Simulation summary

| crystal | symmetry | system | method | result |
|---|---|---|---|---|
| NbNaTeS | P6_3mc, No. 186 | temperature: 300 | Boltzmann equation in PET-MAD, on a structure that the potential relaxed and DFT didn't | off-diagonal fraction κOD/κL at 300 K (phonon Boltzmann transport, MLFF) 1 %; MLIP-BTE ratio of four-phonon to total scattering for heat-conducting modes at T = 300 K 5 %; phonon mean free path at 50% cumulative lattice thermal conductivity at 300 K (BTE, machine-learning potential) 35.1 nm |
| BiLiS2 | I4_1/amd, No. 141 | - | r²SCAN | ion-clamped dielectric constant 15.40; frequency of the lowest-lying optic mode at the zone centre -8 1/cm; maximum zone-center phonon frequency with LO-TO splitting 298 1/cm |
| Ta2NiSe5 | C2/c, No. 15 | - | r2SCAN+rVV10 | ΔHf -0.8 eV/atom |
| tritin octafluoride (Sn3F8) | P2_1/c, No. 14 | - | HSE06 | theoretical minimum vertical gap between the valence and conduction bands 4.65 eV |